non-crystalline InGaZnO4, O atom (bonded to 2 In, 1 Ga and 1 Zn; 3.13 Å from the defect) at an O vacancy (charge +2; the missing O was bonded to 2 In and 1 Ga; nearest metals Ga at 2.4 Å, In at 2.5 Å, In at 2.5 Å, Ga at 3.0 Å and Zn at 3.1 Å) by HSE06 on r2SCAN geometries (remark: such values missed their lab check; a learned potential made the glass) -> ¹⁷O C_Q -3.68 MHz
indium zinc oxide (amorphous, 1 In per 1 Zn), O atom (bonded to 4 Zn at 1.91 to 1.95 Å), quenched sample no. 3, free of defects by r²SCAN (remark: such values missed their lab check; a learned potential made the glass) -> ¹⁷O C_Q 2.59 MHz, quadrupolar asymmetry 0.28